Computed values

tetragonal InSTe₂Y₄ (I4/mmm) by PET-OMat-S (machine-learned potential) => elastic tensor component C44 16.07 GPa, polycrystalline Poisson's ratio ν (Hill average) 0.295, longitudinal sound speed in the polycrystalline material 4.252 km s⁻¹, S-wave velocity of the polycrystalline material 2.292 km s⁻¹, elastic-constant Debye temperature T_D 251.9 K
tetragonal Al₂Ba₂InS₈V (P-42m) by HSE06 => elastic tensor component C44 12.90 GPa, highest spin moment of any atom 1.832 μB, polycrystalline Poisson's ratio ν (Hill average) 0.279, longitudinal sound speed in the polycrystalline material 4.037 km s⁻¹, S-wave velocity of the polycrystalline material 2.235 km s⁻¹, elastic-constant Debye temperature T_D 246.5 K
BaPt (P63/mmc) by HSE06 => elastic tensor component C44 16.63 GPa, polycrystalline Poisson's ratio ν (Hill average) 0.335, longitudinal sound speed in the polycrystalline material 2.922 km s⁻¹, S-wave velocity of the polycrystalline material 1.456 km s⁻¹, elastic-constant Debye temperature T_D 155.7 K
tetragonal Cd₄Co₃Fe (P4/mmm) by SevenNet-l3i5 (machine-learned potential) (remark: doubtful: it relaxed to a cell whose proportions differ from the given one's by over 8%) => elastic tensor component C44 71.30 GPa, polycrystalline Poisson's ratio ν (Hill average) 0.385, longitudinal sound speed in the polycrystalline material 4.378 km s⁻¹, S-wave velocity of the polycrystalline material 1.896 km s⁻¹, elastic-constant Debye temperature T_D 253.9 K
orthorhombic In₂La (Cmmm), on the lattice of CeIn2 by SevenNet-l3i5 (machine-learned potential) => elastic tensor component C44 21.95 GPa, polycrystalline Poisson's ratio ν (Hill average) 0.387, longitudinal sound speed in the polycrystalline material 3.311 km s⁻¹, S-wave velocity of the polycrystalline material 1.420 km s⁻¹, elastic-constant Debye temperature T_D 160.9 K
cubic Au₃Ir (Pm-3m) by r2SCAN => elastic tensor component C44 34.64 GPa, polycrystalline Poisson's ratio ν (Hill average) 0.459
tetragonal As₄Cd₂GeSi (I-42m) by PET-MAD-S 1.6 (machine-learned potential) => elastic tensor component C44 40.81 GPa, polycrystalline Poisson's ratio ν (Hill average) 0.295, longitudinal sound speed in the polycrystalline material 4.382 km s⁻¹, S-wave velocity of the polycrystalline material 2.361 km s⁻¹, elastic-constant Debye temperature T_D 269.2 K
tetragonal AgBr₅ClCs₂Ge (I4mm) by PET-OMAD-S (machine-learned potential) => elastic tensor component C44 11.31 GPa, polycrystalline Poisson's ratio ν (Hill average) 0.318, longitudinal sound speed in the polycrystalline material 3.046 km s⁻¹, S-wave velocity of the polycrystalline material 1.572 km s⁻¹, elastic-constant Debye temperature T_D 168.1 K
tetragonal CdHgS₄Zn₂ (I-42m) by PET-MAD-S 1.6 (machine-learned potential) => elastic tensor component C44 30.54 GPa, polycrystalline Poisson's ratio ν (Hill average) 0.351, longitudinal sound speed in the polycrystalline material 4.234 km s⁻¹, S-wave velocity of the polycrystalline material 2.028 km s⁻¹, elastic-constant Debye temperature T_D 240.6 K
In6AsN5 (P31m) by PBEsol => elastic tensor component C44 39.09 GPa, polycrystalline Poisson's ratio ν (Hill average) 0.326, estimated Vickers hardness (empirical correlation) 6.836 GPa, longitudinal sound speed in the polycrystalline material 5.097 km s⁻¹, S-wave velocity of the polycrystalline material 2.590 km s⁻¹, elastic-constant Debye temperature T_D 335.5 K
tetragonal AsLaPd (I4₁md) by MACE-MPA-0 (machine-learned potential) => elastic tensor component C44 24.72 GPa, polycrystalline Poisson's ratio ν (Hill average) 0.349, longitudinal sound speed in the polycrystalline material 4.000 km s⁻¹, S-wave velocity of the polycrystalline material 1.926 km s⁻¹, elastic-constant Debye temperature T_D 226.4 K
Mg3Co4Ga (P4/mmm) by MACE-MPA-0 (machine-learned potential) => elastic tensor component C44 79.77 GPa, polycrystalline Poisson's ratio ν (Hill average) 0.310, longitudinal sound speed in the polycrystalline material 5.181 km s⁻¹, S-wave velocity of the polycrystalline material 2.719 km s⁻¹, elastic-constant Debye temperature T_D 379.8 K